Calculated properties

Formula & Symmetry & System & Functional & Remark & Result \\
\hline
MnCoAl2 & P4/mmm & on the lattice of MnCoZn2 & r2SCAN & doubtful & orbital moment of the most magnetic element 0.010 Bohr magnetons \\
BeHg3S2Se2 & R3m & - & HLE16 & - & CBM effective mass 0.11 mₑ \\
Zn4Cu3 & I4/mmm & - & PBEsol & without LO-TO splitting & ω_max(Γ) 216 1/cm \\
NbSn & I4/mmm & +1.6% strain along [001], no Poisson relaxation & r2SCAN & - & avg. NN distance rNN 2.889 angstrom; shortest bond length from Sn to its first coordination sphere 2.930 angstrom; longest Sn bond length in the first coordination shell 3.067 angstrom \\
C14H16N2O6 & P-1 & at 8 GPa & r2SCAN+D3(BJ) & - & lowest zone-center optical phonon frequency (negative if imaginary) 108.5 1/cm \\
Pt7Ni4 & P-1 & -1% biaxial strain in the (010) plane & MEAM (force field) & - & energy relative to the unstrained structure 2.541 meV/atom; half-trace of the in-plane stress tensor (compression negative) -3.013 GPa \\
RbKMgSnTe4 & P422 & - & MACE-MPA-0 (machine-learned potential) & - & polycrystalline shear wave velocity 1.340 km/s; elastic Debye temperature θD 131.8 K \\
Ca2ClN2 & C2/c & - & PBEsol & - & atomic volume 16.5 Å^3/atom \\
CuInPd4 & C2/m & - & BEEF-vdW & - & D(E) averaged from about 0.2 eV below to about 0.2 eV above EF 0.421 states/eV per atom \\
Sn2Cd3Hg3Se2Te6 & P1 & - & PBEsol & doubtful: the gap is so narrow that the bands may be crossed or inverted & calculated E_gap 0.05 eV \\
STa & I41md & - & PBEsol & - & atomic volume 15.0 Å^3/atom \\
Nb2VNi & Ama2 & +1.6% uniaxial strain along [010] & OFR2 & - & calculated E_gap 0.00 eV \\
AsFSe & P63mc & - & WC & - & CBM effective mass 0.17 mₑ \\
HgGeTe & P3m1 & - & rSCAN & - & calculated E_gap 0.00 eV \\
Mn2NbSc & P4/mmm & - & r2SCAN & - & calculated E_gap 0.00 eV \\
Al4NiRu3 & Cmmm & under uniaxial strain of +0.8% in the [001] direction & r2SCAN & - & atomic volume 13.0 Å^3/atom \\